Within r2SCAN+rVV10, Tl<sub>2</sub>AgHgCl<sub>6</sub> (C2/m, no. 12) is found to have a Tl 6s electron count per atom (filled states) of 2.0, a normalized first moment of the occupied Tl 6s projected density of states about the VBM of -3.28 eV, a Tl 6p electron count per atom (filled states) of 0.7, an Ag 4d electron count per atom (filled states) of 9.5, a normalized first moment of the occupied Ag 4d projected density of states about the VBM of -3.40 eV and a Hg 5d electron count per atom (filled states) of 9.9. Within r²SCAN, BaCaSbF7 (P21/c) is found to have a F 2p electron count per atom (filled states) of 5.7 and a normalized first moment of the occupied F 2p projected density of states about the VBM of -2.93 eV. Within r²SCAN, Sc<sub>3</sub>Ru<sub>3</sub>Ge<sub>2</sub>As (P-62m, no. 189) is found to have a Sc 3d electron count per atom (filled states) of 1.9, a scandium 3d band centre (filled states only, Fermi level at zero) of -2.27 eV, a Ru 4d electron count per atom (filled states) of 7.4, a ruthenium 4d band centre (filled states only, Fermi level at zero) of -2.38 eV, a Ge 4s electron count per atom (filled states) of 1.4 and a germanium 4s band centre (filled states only, Fermi level at zero) of -9.16 eV. Within r2SCAN+rVV10, Cs2HgBr4 (Pnma) is found to have a Cs 5p electron count per atom (filled states) of 6.0, a normalized first moment of the occupied Cs 5p projected density of states about the VBM of -6.85 eV, a Hg 5d electron count per atom (filled states) of 10, a normalized first moment of the occupied Hg 5d projected density of states about the VBM of -5.61 eV, a Br 4p electron count per atom (filled states) of 5.6 and a normalized first moment of the occupied Br 4p projected density of states about the VBM of -1.15 eV. Within r²SCAN, La<sub>4</sub>PdO<sub>7</sub> (C2/m, no. 12) is found to have a La 5d electron count per atom (filled states) of 1.2, a normalized first moment of the occupied La 5d projected density of states about the VBM of -2.55 eV, a La 4f electron count per atom (filled states) of 0.2, a normalized first moment of the occupied La 4f projected density of states about the VBM of -1.66 eV, a Pd 4d electron count per atom (filled states) of 8.5 and a normalized first moment of the occupied Pd 4d projected density of states about the VBM of -2.41 eV. CaPd<sub>4</sub>In<sub>2</sub>Ga (R-3m, no. 166) was studied in r²SCAN, where its Ga 4s electron count per atom (filled states) equals 1.1, its gallium 4s band centre (filled states only, Fermi level at zero) equals -7.29 eV, its Ga 4p electron count per atom (filled states) equals 2.1 and its gallium 4p band centre (filled states only, Fermi level at zero) equals -4.00 eV. Within r2SCAN+rVV10, C<sub>10</sub>H<sub>17</sub>ON (P1, no. 1) is found to have a N 2p electron count per atom (filled states) of 3.6 and a normalized first moment of the occupied N 2p projected density of states about the VBM of -2.90 eV. Within r²SCAN, Sc<sub>6</sub>Ru<sub>5</sub>Sb (Immm, no. 71) is found to have a Sb 5p electron count per atom (filled states) of 3.7 and an antimony 5p band centre (filled states only, Fermi level at zero) of -3.96 eV. Within r²SCAN, ZrGe2O6 (P-31m) is found to have a Zr 4d electron count per atom (filled states) of 1.6, a normalized first moment of the occupied Zr 4d projected density of states about the VBM of -3.22 eV, a Ge 4s electron count per atom (filled states) of 0.6, a normalized first moment of the occupied Ge 4s projected density of states about the VBM of -7.35 eV, a Ge 4p electron count per atom (filled states) of 0.9 and a normalized first moment of the occupied Ge 4p projected density of states about the VBM of -4.38 eV. Ca<sub>2</sub>GaSn (P2<sub>1</sub>/m, no. 11) was studied in r²SCAN, where its Sn 5p electron count per atom (filled states) equals 3.6 and its tin 5p band centre (filled states only, Fermi level at zero) equals -1.89 eV. U4C2N (R-3m) was studied in r²SCAN, where its N 2p electron count per atom (filled states) equals 3.8 and its nitrogen 2p band centre (filled states only, Fermi level at zero) equals -3.73 eV. Pt4B (R-3m) was studied in r²SCAN, where its Pt 5d electron count per atom (filled states) equals 8.9, its platinum 5d band centre (filled states only, Fermi level at zero) equals -3.44 eV, its B 2p electron count per atom (filled states) equals 2.4 and its boron 2p band centre (filled states only, Fermi level at zero) equals -5.63 eV. Within r²SCAN, Hg<sub>2</sub>GeO<sub>4</sub> (Fddd, no. 70) is found to have an O 2p electron count per atom (filled states) of 5.1 and a normalized first moment of the occupied O 2p projected density of states about the VBM of -2.49 eV. La<sub>3</sub>Pd<sub>2</sub>CuAl<sub>3</sub> (P-62m, no. 189) was studied in r²SCAN, where its Cu 3d electron count per atom (filled states) equals 9.7, its copper 3d band centre (filled states only, Fermi level at zero) equals -3.40 eV, its Al 3p electron count per atom (filled states) equals 2.2 and its aluminum 3p band centre (filled states only, Fermi level at zero) equals -2.27 eV. Within r²SCAN, Na5Li3Ti2S8 (C2/c) is found to have a Ti 3d electron count per atom (filled states) of 2.7, a S 3p electron count per atom (filled states) of 5.0 and a normalized first moment of the occupied S 3p projected density of states about the VBM of -1.46 eV. Within r²SCAN, La<sub>3</sub>Ag<sub>4</sub>Al<sub>4</sub> (Immm, no. 71) is found to have an Al 3p electron count per atom (filled states) of 2.4 and an aluminum 3p band centre (filled states only, Fermi level at zero) of -1.92 eV. Ca<sub>2</sub>CuZn<sub>3</sub>Ge<sub>4</sub> (P-4m2, no. 115) was studied in r²SCAN, where its Cu 3d electron count per atom (filled states) equals 9.8, its copper 3d band centre (filled states only, Fermi level at zero) equals -3.09 eV, its Zn 3d electron count per atom (filled states) equals 9.9, its zinc 3d band centre (filled states only, Fermi level at zero) equals -7.80 eV, its Ge 4s electron count per atom (filled states) equals 1.7 and its germanium 4s band centre (filled states only, Fermi level at zero) equals -8.60 eV. Within r²SCAN, CaTiIr (P4/nmm, no. 129) is found to have a Ti 3d electron count per atom (filled states) of 2.9, a titanium 3d band centre (filled states only, Fermi level at zero) of -2.47 eV, an Ir 5d electron count per atom (filled states) of 8.2 and an iridium 5d band centre (filled states only, Fermi level at zero) of -3.06 eV. LiInSnF6 (P-31c) was studied in r²SCAN, where its In 5s electron count per atom (filled states) equals 0.4, its normalized first moment of the occupied In 5s projected density of states about the VBM equals -6.48 eV, its In 5p electron count per atom (filled states) equals 0.6, its normalized first moment of the occupied In 5p projected density of states about the VBM equals -4.85 eV, its Sn 5s electron count per atom (filled states) equals 1.8 and its normalized first moment of the occupied Sn 5s projected density of states about the VBM equals -3.18 eV. Within r²SCAN, BaZn3V2O8(OH)2 (R-3m) is found to have an O 2p electron count per atom (filled states) of 5.0, a normalized first moment of the occupied O 2p projected density of states about the VBM of -2.69 eV, a H 1s electron count per atom (filled states) of 0.3 and a normalized first moment of the occupied H 1s projected density of states about the VBM of -7.00 eV. Within r²SCAN, La3Ru8P8 (P4/mmm) is found to have a La 5d electron count per atom (filled states) of 2.0, a lanthanum 5d band centre (filled states only, Fermi level at zero) of -3.26 eV, a La 4f electron count per atom (filled states) of 0.2, a lanthanum 4f band centre (filled states only, Fermi level at zero) of -1.96 eV, a Ru 4d electron count per atom (filled states) of 7.4 and a ruthenium 4d band centre (filled states only, Fermi level at zero) of -3.15 eV. Ni<sub>3</sub>(PO<sub>4</sub>)(P<sub>2</sub>O<sub>7</sub>) (P2<sub>1</sub>/c, no. 14) was studied in r2SCAN+U, where its Ni 3d electron count per atom (filled states) equals 8.1, its normalized first moment of the occupied Ni 3d projected density of states about the VBM equals -2.80 eV, its P 3p electron count per atom (filled states) equals 1.1, its normalized first moment of the occupied P 3p projected density of states about the VBM equals -5.56 eV, its O 2p electron count per atom (filled states) equals 5.0 and its normalized first moment of the occupied O 2p projected density of states about the VBM equals -3.43 eV. Within r2SCAN+rVV10, Ba<sub>2</sub>CaYSe<sub>4</sub> (P2/m, no. 10) is found to have a Ba 5p electron count per atom (filled states) of 6.0, a barium 5p band centre (filled states only, Fermi level at zero) of -14.51 eV, an Y 4d electron count per atom (filled states) of 2.0, a Se 4p electron count per atom (filled states) of 5.2 and a selenium 4p band centre (filled states only, Fermi level at zero) of -4.07 eV. LaNiRhSnAs (P4/nmm, no. 129) was studied in r²SCAN, where its Rh 4d electron count per atom (filled states) equals 8.5, its rhodium 4d band centre (filled states only, Fermi level at zero) equals -2.48 eV, its Sn 5s electron count per atom (filled states) equals 1.3, its tin 5s band centre (filled states only, Fermi level at zero) equals -8.04 eV, its Sn 5p electron count per atom (filled states) equals 2.6 and its tin 5p band centre (filled states only, Fermi level at zero) equals -3.47 eV.